PET-OMat-S (machine-learned potential) gives Nb$_3$VAu$_3$ (P$\bar{6}$m2, No. 187) (remark: not the ground state; doubtful: the cell and its end members may not have kept one structure) an energy of mixing ΔE$_{mix}$ (reference states: Nb$_4$Au$_3$ and V$_4$Au$_3$, both in space group P6/mmm) of 37.54 meV atom⁻¹.